DFT results

| Formula | Case | Method | Remark | Ground-state QTAIM charge of O [e] | Bader charge on core-ionised O, counting the hole's positive charge [e] |
|---|---|---|---|---|---|
| hydroxylated m-HfO₂(001) at a bridging OH coverage of 7.6 nm⁻² | surface O atom (bonded to 2 Hf, and to Ta of the adsorbate; 0.2 Å below the adsorbate-free surface's top heavy atom) beside the adsorbed product of the step O-H* + Ta(NMe2)5 → O-Ta(NMe2)4* + HNMe2, coverage = 0.95/nm2 | r2SCAN on r2SCAN+rVV10 geometries | the product may have lower forms | -1.28 | -0.79 |